Cu2CaO4 (I4_1/amd, no. 141) was studied in r2SCAN, where its effective mass of electrons equals 1.30 m_0.
Within r2SCAN shifted to the HSE06 gap, SrPuO2(SeO3)2 (P-1) is found to have a refractive index n (λ → ∞) of 1.88, a high-frequency relative permittivity of 3.53, a n at 589 nm of 1.95, a birefringence Δn at long wavelengths of 0.099, a birefringence at a wavelength of 589 nm of 0.128 and an E_onset (direct absorption, α = 1/μm) of 2.65 eV.